Simulation summary

Ga4Fe2Li in P4/mmm
functional: r²SCAN
maximum local magnetic moment: 2.55 Bohr magnetons
net magnetization: 0.00 T
magnitude of the spin polarization at the Fermi level: 0.00 %
ferromagnetic stabilization energy relative to the lowest competing magnetic order: -119 meV per magnetic atom

FeMnGe2 in Pmm2
functional: r²SCAN
formation enthalpy: -0.06 eV/atom